In the lab, SnSe2 (P-3m1) shows a smallest direct gap of 1.97 eV (CdI2 type, single crystal, 77 K, allowed direct transitions, optical absorption edge). Within rev-vdW-DF2, 1T-SnSe₂ (P3̄m1) is found to have a calculated direct gap Eg^dir of 0.68 eV.
Experimentally, Nb3Au (Pm-3n) has a = 5.205 Å (A15). Nb3Au (Pm-3n) was studied in revPBE, where its unit-cell parameter a equals 5.258 Å.